trigonal CdZn2Te3 (cadmium zinc telluride) in P3m1 was studied in PBEsol+D3, where its me* equals 0.06 mₑ.
trigonal Cd3Zn3SSe5 in P3m1 was studied in WC, where its me* equals 0.09 mₑ.